BaB2S4 (space group Cc, #9), point defect v(B)⁰ (3-fold site), calculated in a cell of 28 atoms | DFT (PBE) | net spin moment of the cell 1 μB | largest spin moment on one atom 0.274 μB
Al3Ta3N8 (space group Pm), neutral N vacancy (site 8 of 8), 42-atom cell | DFT (r2SCAN) | net spin moment of the cell 1 μB | largest spin moment on one atom 0.068 μB
B3AlP4 (space group P-4m2, #115), point defect Se(P) (next to 4 B), 6.25% Se doping | DFT (PBEsol) | lattice constant a 3.343 Å | lattice constant c 9.778 Å | mean distance from the doped site to its 4 nearest neighbours 2.136 Å | change in volume per atom 1.041 %
rock-salt titanium(III) nitride, point defect Mo(Ti), 1 out of 16 | DFT (LDA) | lattice constant a 4.182 Å | mean distance from the doped site to its 6 nearest neighbours 2.132 Å | change in volume per atom 0.411 %
ordered CuIn0.5Al1.5(110) slab (space group Fmm2, #42), d_slab = 8.6 Å | rVV10 (remark: doubtful) | density of states within about 0.2 eV of the Fermi level 0.359 states/eV per atom
Sr2MoRuO6 (space group I4/m, #87) | MACE-MPA-0 (machine-learned potential) (remark: without LO-TO splitting) | top optical phonon 508 cm-1
tetragonal tungsten silicide (space group I4/mmm, #139), point defect v(Si)⁰, Si-rich limit, 27-atom supercell | DFT (LDA) (remark: doubtful: it includes the strain energy of another functional's geometry) | defect formation energy 3.07 eV
lead monoselenide (PbSe) (space group Cmcm, #63), two-dimensional structure, layer number N = 1 | PW91 | electron affinity 3.24 eV; vs lab value: PbSe (Fm-3m): electron affinity = 4.2 eV